Calculated properties

Cu13Be3Ge2 (P-6m2, hexagonal) / r2SCAN meta-GGA / formation energy: 0.02 eV/atom
MnCrHfO7 (P-31c) / r2SCAN+U+rVV10 / formation energy: -2.30 eV/atom
La2TeO6 (P212121, orthorhombic) / r2SCAN meta-GGA / formation energy: -2.74 eV/atom
TaNiSb2 (Pnma, orthorhombic) / r2SCAN meta-GGA / formation energy: -0.09 eV/atom
Y4O4NF (P-3m1, trigonal) / r2SCAN+rVV10 / formation energy: -3.52 eV/atom
Mg12TeS11 (P21/m, monoclinic) / r2SCAN meta-GGA / formation energy: -1.59 eV/atom
Mg2TaN3 (P21/c, monoclinic) / GGA-PBEsol / formation energy: -1.21 eV/atom
ReAlGe (Cmcm, orthorhombic) / r2SCAN meta-GGA / formation energy: -0.22 eV/atom
AcCu7In6O14 (R-3, rhombohedral) / r2SCANh / formation energy: -1.48 eV/atom
CdSiAsP (I212121, orthorhombic) / r2SCAN+rVV10 / formation energy: -0.23 eV/atom
PbLaBiO6 (P312, trigonal) / r2SCAN meta-GGA / formation energy: -1.75 eV/atom
K4Li25 (I-43m) / r2SCAN meta-GGA / formation energy: 0.10 eV/atom
NaTlBi2Ti2O8 (P21) / r2SCAN+rVV10 / formation energy: -2.22 eV/atom
Sr2CaONF (Pnma, orthorhombic) / HSE06 hybrid DFT / formation energy: -2.19 eV/atom
CsGdO2 (P63/mmc, hexagonal) / r2SCAN meta-GGA / formation energy: -2.81 eV/atom
MgAlSbSe (Pca21, orthorhombic) / r2SCAN+rVV10 / formation energy: -0.78 eV/atom